First-principles data

α-quartz SiO2 (P3221), interstitial B, charge +3, C2 symmetry, local vibrational mode: the highest of 4, in a phonon gap
functional: PBEsol at r2SCAN's lattice
remark: its lab check passed, but had no case like this
harmonic vibrational frequency: 965 cm-1

HfZrO4 (Pc), interstitial H next to interstitial O, polar orthorhombic phase, Hf and Zr in alternate (001) planes, charge -3, C1 symmetry, local vibrational mode: the 2nd highest of 4
functional: HSE06 at r2SCAN's lattice
harmonic frequency calculated in the 96-atom host supercell with one k-point: 1260 cm-1

β-Si₃N₄ (P6₃/m), complex formed by silicon-site carbon and silicon-site phosphorus (C_Si–P_Si), charge +1, Cs symmetry, local vibrational mode: the highest of 5, mainly a stretch of N-C
functional: r2SCAN meta-GGA
harmonic vibrational frequency: 1282 cm-1
harmonic LVM frequency (defect carbon as ¹³C instead of ¹²C): 1262 cm-1

wurtzite GaN, complex formed by a hydrogen interstitial defect and interstitial nitrogen (Hᵢ–Nᵢ), charge 0, C1 symmetry, local vibrational mode: the 3rd highest of 8, a bend or wag of H across its bond to N
functional: r2SCAN meta-GGA
harmonic vibrational frequency: 1121 cm-1
ν̃_harm (¹⁴N → ¹⁵N at an N 1.02 Å from the defect H): 1119 cm-1

Si (001) (2×1 phase, H-capped elsewhere), band of the bend of GeH bonded to Cl and two Si (the higher in wavenumber of 2 such; one mode per cell) at the reacting site before the step Cl* + H* → HCl(g) (with one atom from each of two neighbouring top atoms that aren't dimerised (GeH-Cl and GeH-H); each site atom also has an outer H), 2.4 nm² cell
functional: DFT (PBEsol)
harmonic frequency: 652 cm-1

monoclinic Ga₂O₃, complex formed by gallium-site aluminum and interstitial gallium (Al_Ga–Gaᵢ), charge +1, at a 4-fold site of Ga, Cs symmetry, local vibrational mode: the only one
functional: PBEsol at r2SCAN's lattice
remark: its lab check passed, but had no case like this; the structure may be metastable in r2SCAN
harmonic vibrational frequency: 874 cm-1

baddeleyite-type HfO₂, complex formed by hafnium-site strontium and a hydrogen interstitial defect (Sr_Hf–Hᵢ), charge -1, C1 symmetry, local vibrational mode: the 2nd highest of 2, a bend or wag of H across its bond to O
functional: HSE06 at r2SCAN's lattice
harmonic vibrational frequency: 904 cm-1

bare Ru(0001), band of the scissor of NH2 bonded to N and Ru (one mode per cell) at the reacting site after the step N2H4 → NHNH2* + H* (N2H4 dissociates at a bond to H), 1.0 nm² cell
functional: DFT (PBEsol)
remark: such values missed their lab check in r2SCAN+rVV10; the product may have lower forms
harmonic frequency: 1520 cm-1

hydroxylated tetragonal SrTiO3(001), SrO-ended, with 3.3 OH that bridge two Sr and 3.3 lattice OH per nm², band of the skeletal bend at OH bonded to two Sr and Ti (mixed with the skeletal bend at OH bonded to two Sr; 3 modes per cell), 1.2 nm² cell
functional: r2SCAN+rVV10
remark: such values missed their lab check in r2SCAN+rVV10; the real surface's full reconstruction is left out; less sure, as it couples to atoms that were held
ω_harm (intensity-weighted mean): 471 cm-1
vibrational wavenumber in the harmonic approximation with hydrogen exchanged for deuterium: 456 cm-1

Ge(100)-(2×1), with one OH and one H on each dimer, and every OH on the same side of the row, band of the Hf-N stretch of N bonded to two C and Hf (mixed with the rock of CH3 bonded to C; rock of CH3 bonded to N; the highest in wavenumber of 3 such; one mode per cell) at the reacting site after the step O-H* + Hf(NEtMe)4 → O-Hf(NEtMe)3* + HNEtMe, 1.3 nm² cell
functional: r2SCAN+rVV10
remark: the product may have lower forms
harmonic frequency: 571 cm-1
vibrational wavenumber in the harmonic approximation with hydrogen exchanged for deuterium: 498 cm-1

gaseous OsF2⁺, sextet, cation of: osmium difluoride
functional: ωB97X-D3(BJ)
harm. freq. (mode 1/4, ascending): 86 cm-1
harm. freq. (mode 2/4, ascending): 90 cm-1
harm. freq. (mode 3/4, ascending): 749 cm-1
harm. freq. (mode 4/4, ascending): 765 cm-1

AlN(101̄0) passivated with one NH₂ group on every outermost Al and one H atom on every outermost N, band of the antisymmetric N-H stretch of weakly hydrogen-bonded NH2 bonded to Al (4 modes per cell) at the reacting site after the step N-H* + MoO2Cl2 → N-MoO2Cl* + HCl, 0.9 nm² cell
functional: DFT (PBEsol)
remark: the product may have lower forms
ω_harm (intensity-weighted mean): 3424 cm-1

clean Mo(110), band of the up-and-down vibration of H bonded to three Mo (mixed with the in-plane vibration of H bonded to three Mo; one mode per cell) at the reacting site after the step EtSH → SEt* + H* (EtSH dissociates at a bond to H), 1.1 nm² cell
functional: r2SCAN+rVV10
remark: such values missed their lab check in r2SCAN+rVV10; the product may have lower forms
harmonic frequency: 1244 cm-1
vibrational wavenumber in the harmonic approximation with hydrogen exchanged for deuterium: 884 cm-1

hydroxylated α-Al₂O₃(0001) with a bridging OH density of 15.3 nm⁻², band of the O-H stretch of hydrogen-bonded OH bonded to two Al (the lower in wavenumber of 2 such; one mode per cell) at the reacting site after the step O-H* + MoCl5 → O-MoCl4* + HCl, 1.4 nm² cell
functional: r2SCAN+rVV10
remark: such values missed their lab check in r2SCAN+rVV10; the product may have lower forms
harmonic frequency: 3576 cm-1
vibrational wavenumber in the harmonic approximation with hydrogen exchanged for deuterium: 2603 cm-1

4H-SiC (P6₃mc), complex formed by carbon-site sulfur and an oxygen interstitial defect (S_C–Oᵢ), 4H polytype, charge 0, Cs symmetry, local vibrational mode: the highest of 2
functional: HSE06 at r2SCAN's lattice
remark: the structure may be metastable in r2SCAN; may lie within the host's longitudinal optical band
harmonic vibrational frequency: 1003 cm-1

monoclinic ZrO2 (P21/c), N on O's site next to interstitial H, charge +2, at a 3-fold site of O, C1 symmetry, local vibrational mode: the 3rd highest of 3, mainly a stretch of O-N
functional: r2SCAN meta-GGA
remark: its lab check passed, but had no case like this
harmonic vibrational frequency: 888 cm-1
harmonic LVM frequency ω after D-for-H substitution at the defect: 883 cm-1
harmonic LVM frequency (defect nitrogen as ¹⁵N instead of ¹⁴N): 873 cm-1
ω_harm (¹⁶O→¹⁸O, one O at 1.48 Å from defect N): 867 cm-1